First-principles data

entrance-channel complex of the gas-phase GaF₃ + H → GaF₂ + HF abstraction, doublet state by ωB97M-V//ωB97X-D3(BJ) (remark: not checked against measurements) => 298 K enthalpy referenced to the isolated reactants -3.3 kJ/mol
the aqueous equilibrium [Co(NH3)5(H2O)]³⁺ ⇌ [Co(NH3)5(OH)]²⁺ + H⁺ by ωB97M-V/SMD//B3LYP-D4 with 12 explicit outer waters (remark: this method missed its lab check; the method's mean absolute error on like measurements is 1.6 log units) => pK_a at 25 °C 3.9, standard reaction free energy ΔG° at 25 °C 22.5 kJ/mol
near-interface Si_C in SiO₂/4H-SiC (polar faces), in 4H-SiC, 1.1 Å from Si-face SiO₂/4H-SiC(0001) interface 1, site coordinated by 4 Si by hybrid DFT (HSE06) (remark: one site in one model; this method missed its lab check) => effective electron correlation energy, U_eff, of the defect in charge state +1 0.31 eV
quartz (silicon(IV) oxide) (#154), Fᵢ-As_{Si}, charge +1, spin 1/2, about C1 symmetry, nucleus: Si with 4 O at 1.60 to 1.65 Å, 2.57 Å from the atom with the most spin by PBEsol on HSE06 geometries => Voronoi atomic spin population ρ -0.004 electrons
HfCl₄ on W(110) bearing a (2×1) half layer of O at threefold sites, undissociated, 0.88 molecules/nm² by vdW-DF2 (remark: not checked against measurements; partly dissociated, with a bond stretched by over 18%; at best metastable, as a reacted form is lower in r2SCAN+rVV10) => E_ads (negative for stable adsorption) -1.00 eV
Si₀.₅Ge₀.₅(100)-2×1 with 1 ML of H (one on every dimer atom), surface Si atom (bonded to 3 Ge, and to O of the adsorbate; 1.2 Å below the adsorbate-free surface's top heavy atom) beside reacted O3 (split into O (on Si) and O2 (on Ge and Si)), at a coverage of 0.82/nm² by HSE06 ΔSCF on r2SCAN+rVV10 geometries (remark: one random arrangement of the alloy; other products may be lower) => Si 2p3/2 BE (vs. E_vac of the adsorbate-free surface, one-point calibration to experiment) 104.84 eV, Si 2p3/2 core-level shift with respect to the substrate line 0.84 eV
gas-phase dissociation SbH2(tBu) → SbH(tBu) + H by B2GP-PLYP-D3(BJ)//ωB97X-D3(BJ) (remark: not checked against measurements) => BDE(0 K) 2.73 eV
O in place of one Ni atom in the top plane of the ferromagnetic Ni(111) surface, relaxed O position: off-site by rev-vdW-DF2 (remark: this method missed its lab check on pure metals; metastable, as the impurity lies lower away from the site) => substitutional defect formation energy E_f (μ_O from gas-phase H₂O minus H₂, μ_Ni from the ferromagnetic elemental solid) 1.29 eV, E_seg (vs. equivalent site 4.0 Å deep, negative when this site is preferred) -1.72 eV
gaseous ZrCl2(OEt)⁻, anion of: dichloro(ethoxo)zirconium by ωB97M-V//ωB97X-D3(BJ) => ground-state spin multiplicity (2S + 1) 1
non-crystalline Si₃N₄ with 4.3 surface NH₂ and 4.3 surface NH per square nanometer, reaction NH2* + OctSH → C8H17S* + NH3 (OctSH = 1-octanethiol), 2.33 nm² surface unit cell by r2SCAN+rVV10 (remark: not checked against measurements; its edge-sharing tetrahedra may be unusually reactive; one patch of a glass that a learned potential made; the slab has a lower form) => reaction energy from the separated reactants to the adsorbed products -0.95 eV, reaction energy from the separated reactants to the separated products -0.42 eV, desorption energy E_des of the gas-phase product 0.53 eV
gaseous CoF2⁺, quintet, cation of: cobalt difluoride by ωB97X-D3(BJ) => stockholder (Hirshfeld) charge on Co 1.18 e, Hirshfeld charge per F atom -0.09 e, integrated spin density on the Co atom (Hirshfeld partitioning) 3.23, per-atom F Hirshfeld spin population 0.38
SiMe3(OH) adsorbed on bare anatase TiO2(101), undissociated, 0.86 molecules/nm² by r2SCAN+rVV10 => Bader net charge on the adsorbed molecule or its fragments 0.07 e, VL shift upon adsorption -0.79 eV
SiCl₂I(ads) on Mo₅Si₃(110) with Si termination by rev-vdW-DF2 => net adsorbate charge (Bader partitioning of the electron density) -0.69 e, ΔΦ upon adsorption (1 adsorbate per 1.01 nm²) -0.08 eV, maximum harmonic vibrational wavenumber of the adsorbate 388 cm⁻¹
a-InGaZnO₄ (low density, 5.53 g/cc), Zn atom (bonded to 4 O; 3.04 Å from the defect) at interstitial H (charge -1; as a hydroxyl; nearest metals Ga at 2.4 Å, In at 2.6 Å, In at 2.8 Å, Ga at 2.8 Å and In at 2.8 Å) by HSE06 on r2SCAN geometries (remark: such values missed their lab check; a learned potential made the glass; the structure isn't a minimum in HSE06; metals trap two of the electrons, and in HSE06 such forms are almost never as stable as charge +1; includes a lasting rearrangement of the glass) => ⁶⁷Zn quadrupole coupling C_Q (eQV_zz/h) -22.4 MHz
Zn-doped tetragonal (P42/nmc) ZrO₂ with Zn on 9.38% of cation sites and compensating vacancies on 4.69% of O sites, 0 GPa, Zr₂₉Zn₃O₆₁ quasirandom supercell, single configuration by DFT (r2SCAN) (remark: the same calculation in r2SCAN+rVV10 missed its lab check; the tetragonal cell is distorted, and is tetragonal only on average) => ΔE relative to the polar Pca2_1 phase -49.0 meV per formula unit
Si vacancy near the Si₄O₅N₂/Si(001) interface, Si side of interface 2, 1.8 Å in, site bound to 4 Si by hybrid DFT (HSE06) (remark: one site in one model; includes a wider rearrangement of the stack; not converged with the cell's size; this method missed its lab check) => 0/-1 CTL with respect to the VBM of Si 0.86 eV, trap depth below the Si conduction band, 0/-1 transition 0.26 eV, 0/-1 CTL referenced to the VBM of amorphous Si₄O₅N₂ 3.07 eV, (0/-1) charge transition level below the CBM of amorphous Si₄O₅N₂ 2.93 eV
hexagonal Ti₂PbC (#194), DFT-r2SCAN optimised crystal structure by DFT-PBEsol => ⟨vF⟩ 4.89 ×10⁵ m/s
diamond (carbon), Mg_{C} center, charge 0, spin 1, about C3v symmetry, nucleus: C with 4 C at 1.53 to 1.55 Å, 2.3 Å from the atom with the most spin, mean of 9 alike by DD-PBE0 on HSE06 geometries => carbon-13 contact hyperfine coupling 12.8 MHz, dipolar ¹³C hyperfine coupling constant T (A∥ = a_iso + 2T) 2.48 MHz, Voronoi atomic spin population ρ 0.036 electrons
gaseous GeMeCl3, name: trichloro(methyl)germane by B2GP-PLYP-D3(BJ)//ωB97X-D3(BJ) (remark: not checked against measurements) => IP_vert 11.38 eV, ionization energy (adiabatic) 10.70 eV, adiabatic electron affinity 1.19 eV, anion vertical detachment energy 3.03 eV
amorphous As2Se3, reaction As-Se + H2O → As-OH + H-Se of one molecule with one As-Se bond, at one 2.43 Å bond picked as typical, with the attacked As bonded to 3 Se, and the leaving Se to 2 As at an angle of 98° to the bond by r2SCAN+rVV10 (remark: a learned potential made the glass) => ZPE correction to the energy of the reactant complex (relative to the isolated molecule and pristine glass) 0.06 eV, ΔZPE‡ relative to the separated gas molecule and glass host -0.09 eV, ZPE(products) − ZPE(free reactant molecule) − ZPE(empty glass) -0.02 eV
the gas-phase reaction In(NHMe)3 → InH(NHMe)2 + HN=CH2 by PBE0-D3(BJ) (remark: not checked against measurements) => one-step activation enthalpy at 298 K 161.7 kJ/mol, ΔS‡ (298 K, 1 bar), one step -11 J/(mol K)
HfZrO4 (Pc), W on Hf's site next to a vacancy of Zr, polar orthorhombic phase, Hf and Zr in alternate (001) planes, charge -2 by DFT (r2SCAN) => atoms-in-molecules (AIM) charge of one oxygen atom 3.8 Å from the defect's center -1.28 e, atoms-in-molecules (AIM) charge of one oxygen atom 3.9 Å from the defect's center -1.30 e, atoms-in-molecules (AIM) charge of one oxygen atom 4.1 Å from the defect's center -1.27 e
P at the coincidence interface of Rh(111) with N-terminated TiN(111), one solute atom per 1.00 nm², matched at 16:13 surface cells, rotated by 13.9°, TiN strained by -0.4% and -0.4% by DFT-PBEsol (remark: the same calculation in r2SCAN missed its lab check; an idealized interface, with no sites tried inside the TiN) => change in ideal work of separation per segregant atom, Rice-Wang thermodynamic model, segregant on the TiN fracture surface (negative if embrittling) -1.36 eV
MoSi₂(110) surface step CHNH(a) → HCN(a) + H(a) (tetragonal phase, Mo/Si-terminated) by harmonic transition-state theory on r2SCAN+rVV10//rev-vdW-DF2 (remark: the same calculation in rev-vdW-DF2 missed its lab check on barriers) => log10(kf/s⁻¹) at 200 °C -0.1, log10(kf/s⁻¹) at 300 °C 2.3, log10(kf/s⁻¹) at 400 °C 4.0, log10 of the reverse rate coefficient in s⁻¹ per surface site at 300 °C, for unit coverages of the reacting species 4.0